When selenium-site arsenic (As(Se)) in Mg3CdSe4 (magnesium cadmium selenide) in #215 (1 in 16) is calculated with r²SCAN+rVV10, the substitution energy is 3.1 eV.
When Co substituting for Rh in Hf2Ti3Rh in R-3m (1 in 4) is calculated with DFT-r2SCAN, the substitution energy is 1.3 eV.
We ran DFT-r2SCAN on zirconium-site niobium (Nb(Zr)) in HfZr2TiSi8 (hafnium zirconium titanium silicide) in #38 (1 in 8) and found that its substitution energy is 0.9 eV.
We ran rev-vdW-DF2 on barium-site potassium (K(Ba)) in BaW2O6 (barium tungsten oxide) in #12 (1 in 4) (remark: doubtful: it includes the strain energy of another functional's geometry) and found that its substitution energy is 3.2 eV.
We ran SevenNet-0 (machine-learned potential) on oxygen-site nitrogen (N(O)) (site 1 of 2) in NaLa2TaO6 (sodium lanthanum tantalum oxide) in #146 (1 in 24) and found that its substitution energy is 4.6 eV.
When platinum-site antimony (Sb(Pt)) (site 1 of 2) in TiSn2Pt2Se10 (titanium tin platinum selenide) in #156 (1 in 6) is calculated with DFT-r2SCAN (remark: doubtful: it includes the strain energy of another functional's geometry), the substitution energy is 0.9 eV.
When Sn substituting for Bi (site 4 of 5) in Bi5SbTe9 in P3m1 (1 in 15) is calculated with rVV10, the substitution energy is 0.2 eV.
We ran MS1 on nitrogen-site sulfur (S(N)) (3-fold site) in Hf3N2O3 in #36 (1 in 8) (remark: doubtful: it includes the strain energy of another functional's geometry) and found that its substitution energy is 2.1 eV.
When titanium-site rhodium (Rh(Ti)) in MoSi2-type Ti2Pd (1 in 18) is calculated with DFT-r2SCAN, the substitution energy is 0.0 eV.
We ran r²SCAN+rVV10+SOC on Cl substituting for S (site 2 of 5) in Pb8S5Se3 in Pm (1 in 10) (remark: doubtful: it includes the strain energy of another functional's geometry) and found that its substitution energy is -0.5 eV.
When gallium-site tin (Sn(Ga)) (4-fold site) in Ga2Al4N3P3 in #156 (1 in 8) is calculated with DFT-HSE06 (remark: doubtful), the substitution energy is 2.2 eV.
When aluminum-site cadmium (Cd(Al)) in AlNbO4 (aluminum niobium oxide) in #109 (1 in 6) is calculated with PET-OMat-S (machine-learned potential), the substitution energy is 6.3 eV.
We ran DFT-r2SCAN on tin-site bismuth (Bi(Sn)) in SnGaF5 (tin gallium fluoride) in #15 (1 in 4) (remark: doubtful: it includes the strain energy of another functional's geometry) and found that its substitution energy is 1.2 eV.
We ran optB86b-vdW on manganese-site tungsten (W(Mn)) in CrMnFeGa intermetallic in #216 (1 in 8) (remark: doubtful: it includes the strain energy of another functional's geometry) and found that its substitution energy is 1.5 eV.
When Te substituting for Se in Pb5SnS5Se in P3m1 (1 in 4) is calculated with DFT-HSE06, the substitution energy is 0.4 eV.
When Sc substituting for Zr (8-fold site) in Zr5Ge4 in P63/mcm (1 in 20) is calculated with r²SCAN+SOC, the substitution energy is 0.3 eV.
When Mo substituting for Ti in TiNi4Cu in F-43m (1 in 4) is calculated with DFT-r2SCAN, the substitution energy is 1.8 eV.
We ran DFT-PBEsol on zirconium-site niobium (Nb(Zr)) in ZrTi2InB (zirconium titanium indium boride) in #10 (1 in 6) and found that its substitution energy is 0.5 eV.
When nickel-site gold (Au(Ni)) in TiNiAl2 intermetallic in #156 (1 in 9) is calculated with DFT (LDA) (remark: doubtful: it includes the strain energy of another functional's geometry), the substitution energy is 0.2 eV.
When Sn substituting for P (next to 4 Al) in In2Al5P3As4 in R3m (1 in 9) is calculated with PET-OMat-S+D3(BJ) (machine-learned potential), the substitution energy is 2.3 eV.
We ran N12 on indium-site cadmium (Cd(In)) (site 1 of 2) in Pd12In3Sn intermetallic in #123 (1 in 6) (remark: doubtful: it includes the strain energy of another functional's geometry) and found that its substitution energy is 0.8 eV.
We ran r²SCAN-L on magnesium-site lead (Pb(Mg)) in MgLaCuGa2 intermetallic in #119 (1 in 5) (remark: doubtful: it includes the strain energy of another functional's geometry) and found that its substitution energy is 0.3 eV.
We ran DFT-PBEsol on Mo substituting for Ru in RuO2 in P42/mnm (1 in 8) and found that its substitution energy is -2.5 eV.
When gallium-site silicon (Si(Ga)) in ScTaGa intermetallic in #129 (1 in 8) is calculated with DFT-HSE06, the substitution energy is -0.7 eV.
We ran DFT-r2SCAN on tellurium-site arsenic (As(Te)) (site 4 of 4) in Cd5STe4 in #8 (1 in 12) and found that its substitution energy is 1.6 eV.
When sulfur-site phosphorus (P(S)) (6-fold site) in Nb6SnS8 (niobium tin sulfide) in #147 (1 in 16) is calculated with DFT (LDA) (remark: doubtful: it includes the strain energy of another functional's geometry), the substitution energy is 1.0 eV.
When Sb substituting for Si in Heusler MnCo2Si in Fm-3m (1 in 8) is calculated with DFT-HSE06 (remark: doubtful: it includes the strain energy of another functional's geometry), the substitution energy is 1.0 eV.
We ran DFT-HSE06 on selenium-site phosphorus (P(Se)) (site 2 of 3) in HgZn5Se3Te3 in #156 (1 in 12) and found that its substitution energy is 2.3 eV.
We ran AM05 on zirconium-site scandium (Sc(Zr)) in Zr2AgS4 (zirconium silver sulfide) in #141 (1 in 8) and found that its substitution energy is -0.8 eV.
When tungsten-site manganese (Mn(W)) in 2H-WS2 in #194 (1 in 8) is calculated with HSE06+D3(BJ) (remark: doubtful: it includes the strain energy of another functional's geometry), the substitution energy is 3.0 eV.
We ran r²SCAN+D3(BJ) on tungsten-site molybdenum (Mo(W)) in TaWS2Se2 in #156 (1 in 4) and found that its substitution energy is -0.4 eV.
We ran PET-OMAD-S (machine-learned potential) on aluminum-site silicon (Si(Al)) (next to 6 Al, 2 Cu and 6 Ru) in Ru5CuAl6 intermetallic in #12 (1 in 12) and found that its substitution energy is -0.5 eV.